| formula | symmetry | case | functional | magnetization M [μ_B/atom] |
|---|---|---|---|---|
| Fe2PtPd | P4/mmm, No. 123 | (001)-plane biaxial strain: +1.6% | TPSS | 1.71 |